## KYSiS4 (P21)
r2SCAN results
K 3p electron count per atom (filled states): 6.0
barycentre of the filled part of the K 3p band referenced to the valence band edge E$_{v}$: -12.79 eV
Y 4d electron count per atom (filled states): 1.7
Si 3p electron count per atom (filled states): 2.2
S 3p electron count per atom (filled states): 4.8
barycentre of the filled part of the S 3p band referenced to the valence band edge E$_{v}$: -1.79 eV